{"compound": "tetragonal BiMgSc", "space_group": "P4/nmm, #129", "method": "SG4", "remark": "without LO-TO splitting", "highest Γ-point phonon frequency [cm-1]": 251}
{"compound": "tetragonal AgCoTi₄", "space_group": "P4/mmm, #123", "method": "EAM (force field)", "remark": "doubtful: it relaxed to a cell whose proportions differ from the given one's by over 8%; without LO-TO splitting", "highest Γ-point phonon frequency [cm-1]": 285}
{"compound": "tetragonal Ir₈Mg", "space_group": "I4/mmm, #139", "method": "MACE-MPA-0 (machine-learned potential)", "remark": "without LO-TO splitting", "highest Γ-point phonon frequency [cm-1]": 318}
{"compound": "Ni7Pt2", "space_group": "P-31m", "method": "EAM (force field)", "remark": "without LO-TO splitting", "highest Γ-point phonon frequency [cm-1]": 288}
{"compound": "cubic BiO₆RaSbSr", "space_group": "F4̄3m, #216", "method": "PET-MAD-S 1.6 (machine-learned potential)", "remark": "without LO-TO splitting", "highest Γ-point phonon frequency [cm-1]": 674}
{"compound": "Nb4ZnSnC2", "space_group": "P-6m2", "method": "PET-OMat-S (machine-learned potential)", "remark": "without LO-TO splitting", "highest Γ-point phonon frequency [cm-1]": 622}
{"compound": "tetragonal CaGe₂PdRu", "space_group": "I4̄m2, #119", "method": "MACE-MPA-0 (machine-learned potential)", "remark": "without LO-TO splitting", "highest Γ-point phonon frequency [cm-1]": 222}
{"compound": "NbMoCdC", "space_group": "P-3m1", "method": "PBEsol", "remark": "without LO-TO splitting", "highest Γ-point phonon frequency [cm-1]": 681}
{"compound": "tetragonal CaGe₂IrMn", "space_group": "I4̄m2, #119", "method": "SevenNet-l3i5 (machine-learned potential)", "remark": "without LO-TO splitting", "highest Γ-point phonon frequency [cm-1]": 237}
{"compound": "Hg5Sn3", "space_group": "P4/mmm", "method": "PET-OMat-S (machine-learned potential)", "remark": "without LO-TO splitting", "highest Γ-point phonon frequency [cm-1]": 86}
{"compound": "triclinic C₁₀H₆N₂O₄", "space_group": "P1̄, #2", "method": "PET-OMat-S+D3(BJ) (machine-learned potential)", "remark": "without LO-TO splitting", "highest Γ-point phonon frequency [cm-1]": 3201}
{"compound": "orthorhombic Br₃K₂Tl", "space_group": "Immm, #71", "method": "PET-OMat-S (machine-learned potential)", "remark": "without LO-TO splitting", "highest Γ-point phonon frequency [cm-1]": 110}
{"compound": "triclinic C₁₀H₅FN₂", "space_group": "P1̄, #2", "system": "at 1.5 GPa", "method": "HSE06+D3(BJ)", "remark": "doubtful: the cell isn't fully relaxed; without LO-TO splitting", "highest Γ-point phonon frequency [cm-1]": 3266}
{"compound": "Cd2Mg4Se3Te3", "space_group": "P3m1", "method": "PET-OMat-S (machine-learned potential)", "remark": "without LO-TO splitting", "highest Γ-point phonon frequency [cm-1]": 297}
{"compound": "monoclinic Lu₆SSeTe", "space_group": "Cm, #8", "method": "PET-OMat-S (machine-learned potential)", "remark": "without LO-TO splitting", "highest Γ-point phonon frequency [cm-1]": 255}
{"compound": "tetragonal Eu₃Mg₄Y", "space_group": "P4/mmm, #123", "method": "r2SCAN", "remark": "without LO-TO splitting", "highest Γ-point phonon frequency [cm-1]": 207}